Mg on Hf's site next to Si on Hf's site in monoclinic HfO2 [P21/c] was studied in HSE (remark: the host may rearrange around Mg_Hf–Si_Hf(+1); a lower state of Mg_Hf–Si_Hf(+1) may be missing), where its binding energy (positive if they attract) (Mg_Hf(0) + Si_Hf(+1) → Mg_Hf–Si_Hf(+1)) equals 1.24 eV.

Within r2SCAN+rVV10 with HSE06 band edges, F on O's site in C18H15CrNO3 [P-1] (site 2i at 0.41 0.1 0.03) is found to have a transition level above valence band (+1/0) of 1.44 eV, a transition level below conduction band (+1/0) of 2.53 eV, a transition level above valence band (0/-1) of 3.51 eV and a transition level below conduction band (0/-1) of 0.47 eV.

monoclinic Sr2CoP2O8 (010) [P21/c] (terminated by Sr over O, from the bulk band edges) was studied in HSE, where its ionization energy equals 5.9 eV.

Within r2SCAN+rVV10 with HSE06 band edges, bromine incorporated on the selenium sublattice in spinel MgEr2Se4 (under the most favorable growth conditions for the defect) is found to have a formation energy with Fermi level in mid gap of -0.47 eV.